| formula | symmetry | system | method | remark | result |
|---|---|---|---|---|---|
| Ca2Pd3Sn2 | R3m | Na substituting for Ca (11-fold site), 12.5% Na | r²SCAN+SOC | - | density of states within about 0.4 eV of the Fermi level 0.488 states/eV per atom |
| Sc2PN | P4/mmm | - | DFT (r2SCAN) | - | bulk modulus 131 GPa |
| tetragonal Zr2Si (dizirconium silicide) | No. 140 | Sr atom occupying a Zr lattice site (Sr_Zr), 1 out of 16 | DFT (PBEsol) | - | substitution energy 3.17 eV |
| tetragonal Ge2 O8 Ti1 Zr1 | No. 82 | - | rigid-ion Morse (force field) | - | volume 10.7 Å³/atom |
| orthorhombic O7 Sn2 Sr3 | No. 63 | Si atom occupying a Sn lattice site (Si_Sn), x_Si = 25% | hybrid DFT (HSE06) | - | lattice constant a 20.29 Å; lattice constant b 5.635 Å; lattice constant c 5.597 Å; mean distance from the doped site to its 6 nearest neighbours 1.845 Å; change in volume per atom -5.656 % |
| ε-Fe5Al8 | - | Sn atom occupying an Al lattice site (Sn_Al) (11-fold site), 1 out of 16 | DFT (PBEsol) | - | density of states within about 0.4 eV of the Fermi level 0.581 states/eV per atom; spin polarisation near the Fermi level -51.89 %; net spin moment of the cell 14.28 μB; largest spin moment on one atom 1.925 μB |
| monoclinic Cu2 In2 Mg2 Pb1 | No. 12 | - | PET-OMat-S (machine-learned potential) | - | volume 21.4 Å³/atom |
| monoclinic Hf3 S4 Se6 Ti2 | No. 8 | 2D slab, number of layers: 2 | rVV10 | - | ionization energy 5.64 eV |
| cubic Au1 Bi1 Ca2 (110) | No. 225 | film thickness 5.3 Å | LAK | - | electron affinity 3.09 eV |
| orthorhombic Al1 Ga2 Sb3 | No. 25 | neutral Ga antisite on the Sb site (Ga_Sb) (site 1 of 4), 24-atom supercell, elemental reference states | r²SCAN+D3(BJ) | doubtful: it includes the strain energy of another functional's geometry | defect formation energy 1.75 eV |
| orthorhombic Mg6 O2 S3 Se1 Te2 Zn2 | No. 25 | - | hybrid DFT (HSE06) | doubtful: it includes the strain energy of another functional's geometry | energy of formation -1.28 eV/atom |
| monoclinic Cd1 O2 Sn1 (110) | No. 11 | film thickness 8.3 Å | DFT (r2SCAN) | - | ionization energy 4.94 eV |